Calculated properties

## ordered Mg0.8Zn0.2Cu (P4/mmm, no. 123), neutral Mg vacancy (8-fold site), 40-atom cell, chemical potentials of the pure elements
PBEsol results
formation enthalpy: 1.59 eV

## TiMo3S7Se (Pm, no. 6), substitutional As on the S site (site 6 of 7), 1/28 substitution
HSE06+D3(BJ) results
average DOS within approximately ±0.4 eV of the Fermi level: 0.171 states/eV per atom

## layered lithium niobite, substitutional Cd on the Li site, 1/8 substitution
LDA results
calculated largest energy gap near the Fermi level: 0.941 eV
calculated energy of the lowest unoccupied state relative to the highest occupied state: 0.000 eV

## francium copper oxide FrCuO2 (Cmcm, no. 63), (100) face, thickness t = 8.2 Å
PBEsol results
ionization potential: 3.67 eV

## Nb4InC2Se (P-6m2)
PBEsol results
average DOS within approximately ±0.4 eV of the Fermi level: 0.434 states/eV per atom

## anti-CdI2-type dititanium oxide, substitutional P on the O site, 1/9 substitution
vdW-DF3-opt1 results
average DOS within approximately ±0.4 eV of the Fermi level: 0.517 states/eV per atom

## zirconium cobalt nickel silicide ZrCo3Ni3Si6 (Cmm2, no. 35)
LDA results
remark: doubtful: the smearing may have much effect on the result
largest local magnetic moment (spin contribution): 0.000 μB

## B2 YIn, neutral C in an interstitial position, calculated in a cell of 32 atoms
BEEF-vdW results
average DOS within approximately ±0.4 eV of the Fermi level: 0.582 states/eV per atom

## manganese ruthenium arsenide MnRu2As (Fm-3m, no. 225), substitutional Co on the Ru site, 1/16 substitution
PBEsol results
average DOS within approximately ±0.4 eV of the Fermi level: 0.589 states/eV per atom
spin polarisation in the vicinity of the Fermi level: 71.75 %
total spin moment m_s of the cell: 32.62 μB
largest local magnetic moment (spin contribution): 3.304 μB

## Hf5Zr3Pt2Cu2 (Cm)
r²SCAN results
ΔH_f: -0.48 eV atom⁻¹

## MgLuNO (P4/mmm)
r²SCAN results
atomic volume: 11.9 Å3/atom

## CuAgCdGeSe2Te2 (P1, no. 1)
LDA results
calculated band gap E_g: 0.00 eV

## Zr-Ir-Cu compound Zr6IrCu5 (Cmmm, no. 65), (010) face, thickness t = 13.6 Å
PBEsol results
remark: doubtful: the cells may differ in a second way, such as a distortion that only some of them made, so their differences needn't come from the stated change
E_surf: 1.79 J/m^2

## CsRbCd2P2 (P-3m1)
RS-DDH results
calculated largest energy gap near the Fermi level: 0.947 eV
calculated energy of the lowest unoccupied state relative to the highest occupied state: 0.947 eV

## Zr3N2 (Immm), (010) surface, 9.0 Å film
HISS results
remark: doubtful: it includes the strain energy of another functional's geometry
E_surf: 1.70 J/m^2

## Sc-Hf-Ir-Pd compound ScHfIrPd (F-43m, no. 216)
rev-vdW-DF2 results
average DOS within approximately ±0.4 eV of the Fermi level: 0.677 states/eV per atom